According to r2SCAN, CaZr2ON2 in P4/nmm has an atomic volume of 13 Å³ per atom.